Simulation summary

We ran r²SCAN+rVV10 on single Ag atom on freestanding 1T-HfS2 monolayer with two S vacancies at nearest sites on opposite faces (remark: this method missed its lab check) and found that its binding energy at the most stable site, relative to the free atom (positive = bound) is 3.13 eV, its saddle-point energy for permeation relative to the free atom is -1.57 eV, its most favorable site energy measured from bulk silver is 0.03 eV, its formation energy of the pass-through transition state, referenced to bulk Ag is 1.60 eV, its energy of the lowest-energy site referenced to the adatom on the pristine sheet is -1.67 eV and its energy at the through-sheet saddle point with respect to an adatom on the defect-free sheet is -0.11 eV.